Computed values

PBE predicts that the (110) surface of BaPtSi₃ (space group I4mm, no. 107) has a surface energy of 0.77 J/m².

r²SCAN gives cubic pyrochlore Ca₂Ta₂O₇ a density of 6.48 g/cm³, an energy above competing phases of 15 meV/atom and a cohesive energy of 6.95 eV/atom.

VASP (PBEsol with hybrid band edges) gives Na- and Ge-doped SnS (N_Na = 10^19.43 cm⁻³, N_Ge = 10^20.7 cm⁻³, T_growth = 200 °C, anion share = 1) a log10 of the holes per cm³ of 19.43, a log10 of the solubility per cm³ of 18.54 and a supersaturation of 0.119 eV.

r²SCAN gives Al₂H₃F₃ (space group P1, no. 1) a volume of 9.9 Å³ per atom.

Tsu-Esaki tunnelling with the PBEsol/HSE06 barrier and PBEsol band mass predicts that the HfN gate on 2.1 nm HfO₂ with a 0.5 nm SiO₂ interfacial layer and 3 C in the oxygen plane has a log10 of the gate leakage of -3.81 A/cm².

r²SCAN gives BaCu2S2 (space group I4/mmm) a density of 5.71 g/cm³, an energy above competing phases of 12 meV/atom and a cohesive energy of 4.26 eV/atom.

HSE06+D3 gives Al₂CO (space group P4̄m2, no. 115) a calculated band gap of 2.01 eV.

r²SCAN gives AcTe (space group Fm3̄m, no. 225) a volume of 37.6 Å³ per atom.